hexagonal LaIr3Ge2 in P6/mmm, uniaxially strained by +3% along [1-100]
functional: r²SCAN
density of states within about 0.2 eV of the Fermi energy: 0.285 states/eV per atom
E_strain: 12.67 meV per atom
σ (uniaxial, tension positive): 7.495 GPa

Ag2NiSn in Pm, +2.25% biaxial strain in the (001) plane
functional: r²SCAN
density of states within about 0.2 eV of the Fermi energy: 0.391 states/eV per atom
E_strain: 5.638 meV per atom
mean in-plane stress σ∥ (positive = tensile): 2.279 GPa

Re2S3Se in P3m1
functional: rev-vdW-DF2
density of states within about 0.2 eV of the Fermi energy: 0.828 states/eV per atom

monoclinic Ta2TiVC4 in C2/m, uniaxially strained by +2.4% along [010]
functional: PBE
density of states within about 0.2 eV of the Fermi energy: 0.434 states/eV per atom
E_strain: 8.971 meV per atom
σ (uniaxial, tension positive): 11.34 GPa

rhombohedral AlCu in R-3m, -3% isotropic strain within the (0001) plane
functional: optB88-vdW
density of states within about 0.2 eV of the Fermi energy: 0.324 states/eV per atom
average Fermi velocity: 8.902 10⁵ m/s
E_strain: 15.18 meV per atom
mean in-plane stress σ∥ (positive = tensile): -6.433 GPa

trigonal NbWSSe3 in P3m1, -0.5% isotropic strain within the (0001) plane
functional: r²SCAN+rVV10
density of states within about 0.2 eV of the Fermi energy: 0.427 states/eV per atom

hexagonal BaSrV2S6 in P-6m2
functional: PBE
density of states within about 0.2 eV of the Fermi energy: 0.685 states/eV per atom
spin polarization near EF: 81.16 %
max. atomic spin moment ms: 0.851 Bohr magnetons

NiFe in P4mm, started as P4mm
functional: MS2
density of states within about 0.2 eV of the Fermi energy: 0.690 states/eV per atom
spin polarization near EF: -53.71 %
max. atomic spin moment ms: 2.805 Bohr magnetons
expt.: Fe0.5Ni0.5 (alloy, Fm-3m): ordered moment 2.6 μB (for Fe, neutron diffraction and magnetometry)

CoNiCuAl in P4mm, on the lattice of IrNiCuAl
functional: PBE
density of states within about 0.2 eV of the Fermi energy: 0.899 states/eV per atom
spin polarization near EF: -54.12 %
max. atomic spin moment ms: 1.635 Bohr magnetons

trigonal RuIr2Ni in P3m1
functional: r²SCAN
density of states within about 0.2 eV of the Fermi energy: 1.125 states/eV per atom
average Fermi velocity: 3.783 10⁵ m/s

rhombohedral GeSi3C4 in R3m
functional: GFN1-xTB (tight binding)
remark: doubtful: it relaxed to a cell whose proportions differ from the given one's by over 8%
density of states within about 0.2 eV of the Fermi energy: 0.133 states/eV per atom

rhombohedral MoCoNiSi3 in R3m, +1.6% isotropic strain within the (0001) plane
functional: PBE
density of states within about 0.2 eV of the Fermi energy: 0.751 states/eV per atom

orthorhombic La2GaAl2As in Imm2, +2.4% isotropic strain within the (001) plane
functional: PBEsol
density of states within about 0.2 eV of the Fermi energy: 0.254 states/eV per atom
E_strain: 9.495 meV per atom
mean in-plane stress σ∥ (positive = tensile): 2.681 GPa

monoclinic Ir2PtNiSi4 in Pm, under biaxial strain of +2.4% in the (100) plane, other dimensions fixed
functional: PW91
density of states within about 0.2 eV of the Fermi energy: 0.178 states/eV per atom

orthorhombic LiCuAsCl in Pmmn
functional: PBE+D4
density of states within about 0.2 eV of the Fermi energy: 0.218 states/eV per atom

RuTiSn in P63/mmc
functional: RPBE
density of states within about 0.2 eV of the Fermi energy: 0.679 states/eV per atom